- CuLaS₂ (space group P2₁/c, monoclinic), ε_[010] = +2%, uniaxial: PBE+U theoretical lowest direct band-gap energy E_dir 1.437 eV